Simulation summary

Formula & Space group & Case & Theory & Remark & Volume [Å³/atom] \\
\hline
Ge$_3$C & #166 & - & BEEF-vdW & - & 18 \\
Ag$_2$Rh$_3$Zn & #123 & - & HSE06 & doubtful & 15 \\
ScAlN2 & R3m & - & LDA & - & 12 \\
caesium hexachloroniobate(V) & #148 & under an applied pressure of 8 GPa & r²SCAN & - & 23 \\
LiTlSSe & #9 & - & r²SCANh & - & 25 \\
BiAsTe3 & Cm & - & PET-OMat-S+D3(BJ) (machine-learned potential) & - & 31 \\
Ti$_3$Mo$_2$ & #166 & biaxially strained by -1% in the (0001) plane & optB88-vdW & - & 16 \\
Al$_2$SiSe & #122 & - & r²SCAN & - & 23 \\
ordered In$_{0.75}$Ga$_{0.25}$Sb & #121 & - & PBEsol & - & 33 \\
MoP2 & C2/m & +3% biaxial strain in the (001) plane & r²SCAN+D3(BJ) & - & 15 \\
La$_3$Y$_3$Bi$_3$TeSe$_2$ & #8 & - & r²SCAN+D3(BJ)-ATM & - & 31 \\
BaCaAs2 & P-6m2 & -2% uniaxial strain along [1-100] & PBEsol & - & 30 \\
ordered InSe$_{0.5}$S$_{0.5}$ & #10 & - & HSE06+D3(BJ) & - & 27 \\
ScZrSnC & P63mc & - & HSE06 & - & 18 \\
NaSbSe$_3$ & #12 & - & r²SCAN & - & 30 \\
Rb$_3$BiSe$_4$ & #217 & - & HSE06 & - & 38 \\
trifluorosilane & #36 & - & vdW-DF-cx & - & 13 \\
TiRhNi$_2$ & #123 & - & r²SCAN+rVV10 & - & 12 \\
NaCaP & F-43m & - & r²SCAN & - & 26 \\
Y2NiZn & P4/mmm & - & MACE-MPA-0 (machine-learned potential) & - & 21 \\
BaO4 & P2/m & - & SCAN+rVV10 & - & 15 \\
NiCuGaAl & #216 & - & r²SCAN+rVV10 & - & 12 \\
In$_2$AlN$_2$As & #156 & - & PBEsol & - & 17 \\
Ba$_2$IrAgC & #123 & - & PBEsol & - & 26 \\